DFT results

[GFN1-xTB (tight binding)] Al3P2As in Cm: transverse sound velocity v_t of the polycrystalline aggregate = 3.502 km/s, Debye temperature from elastic wave velocities = 418.5 K
[PBE] ordered AlSb0.5As0.5 in Pmc21, No. 26, 1 + 1 superlattice: E_f = -0.30 eV per atom